Computed values

r2SCAN predicts that LiGaRh4O8 in F-43m has an average Li binding energy of 3.99 eV atom⁻¹, a volume expansion on Li insertion, relative to the empty host of -0.6 %, an average voltage for full Li extraction of 3.99 V, an E_hull of the fully Li-depleted phase (that phase excluded from the hull) of 87 meV per atom and an energy above hull after full Li removal of 87 meV per atom.

r2SCAN predicts that LiCaFeF6 in P42nm, no. 102 (element: Li) has an average Li binding energy of 5.78 eV atom⁻¹, an average voltage for full Li extraction of 5.78 V, a volume expansion on Li insertion, relative to the empty host of -7.3 %, an E_hull of the fully Li-depleted phase (that phase excluded from the hull) of 41 meV per atom and a specific energy as a positive electrode material in lithium cells of 715 Wh/kg.

r2SCAN+U predicts that Li5Mn3F12 in P-1, no. 2 (element: Li) has an average Li binding energy of 4.86 eV atom⁻¹, an average voltage for full Li extraction of 4.86 V, a volume expansion on Li insertion, relative to the empty host of 12.8 %, an E_hull of the fully Li-depleted phase (that phase excluded from the hull) of 18 meV per atom and a specific energy as a positive electrode material in lithium cells of 1522 Wh/kg.

r2SCAN+U gives LiV2O5 in Cm, no. 8 (element: Li) a mean binding energy of the Li of 3.66 eV per atom, a mean voltage for removing all the Li of 3.66 V, a swelling with the Li, against the emptied crystal of -2.4 %, an energy above rivals with all the Li removed of 43 meV per atom and a mean voltage of taking out all its Li of 3.66 V.

r2SCAN+U predicts that LiCrSi2O6 in C2/c (element: Li) has a mean binding energy of the Li of 4.58 eV per atom, a mean voltage for removing all the Li of 4.58 V, a swelling with the Li, against the emptied crystal of 3.0 %, an energy above rivals with all the Li removed of 115 meV per atom and a mean voltage of taking out all its Li of 4.58 V.

r2SCAN+U gives LiCr2AsO6 in R3 (element: Li) a mean binding energy of the Li of 4.46 eV per atom, a mean voltage for removing all the Li of 4.46 V, a swelling with the Li, against the emptied crystal of 1.7 %, an energy above rivals with all the Li removed of 132 meV per atom and a mean voltage of taking out all its Li of 4.46 V.

r2SCAN+U gives LiZnFeF6 in P-421m, no. 113 (element: Li) a mean binding energy of the Li of 6.82 eV per atom, a mean voltage for removing all the Li of 6.82 V, a swelling with the Li, against the emptied crystal of -0.4 %, an energy above rivals with all the Li removed of 71 meV per atom and a mean voltage of taking out all its Li of 6.82 V.

r2SCAN+U predicts that O3-LiCrO2 (element: Li) has a mean binding energy of the Li of 4.13 eV per atom, a mean voltage for removing all the Li of 4.13 V, a swelling with the Li, against the emptied crystal of 6.3 %, an energy above rivals with all the Li removed of 241 meV per atom and a mean voltage of taking out all its Li of 4.13 V.

r2SCANh predicts that LiThNSe in P4/nmm, no. 129 (element: Li) has an average Li binding energy of 2.91 eV atom⁻¹, an average voltage for full Li extraction of 2.91 V, a volume expansion on Li insertion, relative to the empty host of 27.5 % and a calculated energy gap Eg of the framework with all Li atoms removed of 0.00 eV.

r2SCAN+U gives LiNiIrO4 in Imma, no. 74 (element: Li) an average Li binding energy of 4.74 eV atom⁻¹, an average voltage for full Li extraction of 4.74 V, a volume expansion on Li insertion, relative to the empty host of 0.6 % and an E_hull of the fully Li-depleted phase (that phase excluded from the hull) of 248 meV per atom.

r2SCAN+U predicts that LiCuVF7 in P-1, no. 2 (element: Li) has a mean binding energy of the Li of 5.41 eV per atom, a mean voltage for removing all the Li of 5.41 V, a swelling with the Li, against the emptied crystal of 1.2 %, an energy above rivals with all the Li removed of 82 meV per atom and a mean voltage of taking out all its Li of 5.41 V.

r2SCAN+U gives LiFe2F6 in C2/m, no. 12 (element: Li) a mean binding energy of the Li of 4.06 eV per atom, a mean voltage for removing all the Li of 4.06 V, a swelling with the Li, against the emptied crystal of 5.7 %, an energy above rivals with all the Li removed of 96 meV per atom and a mean voltage of taking out all its Li of 4.06 V.

r2SCAN+U gives LiFeTiO4 in Imma, no. 74 (element: Li) a mean binding energy of the Li of 5.03 eV per atom, a mean voltage for removing all the Li of 5.03 V, a swelling with the Li, against the emptied crystal of 3.4 %, an energy above rivals with all the Li removed of 267 meV per atom and a mean voltage of taking out all its Li of 5.03 V.

r2SCAN predicts that LiMgRhCl6 in P2/c, no. 13 (element: Li) has a mean binding energy of the Li of 4.73 eV per atom, a mean voltage for removing all the Li of 4.73 V, a swelling with the Li, against the emptied crystal of 6.7 %, an energy above rivals with all the Li removed of 100 meV per atom and a mean voltage of taking out all its Li of 4.73 V.

r2SCAN+U gives Li3Co2(PO4)(P2O7) in P1, no. 1 (element: Li) an average Li binding energy of 4.57 eV atom⁻¹, an average voltage for full Li extraction of 4.57 V, a volume expansion on Li insertion, relative to the empty host of 12.8 %, an E_hull of the fully Li-depleted phase (that phase excluded from the hull) of 90 meV per atom and a specific energy as a positive electrode material in lithium cells of 901 Wh/kg.

PBE+U predicts that LiMgVF7 in C2 (element: Li) has an average Li binding energy of 4.87 eV atom⁻¹, an average voltage for full Li extraction of 4.87 V and a volume expansion on Li insertion, relative to the empty host of -9.6 %.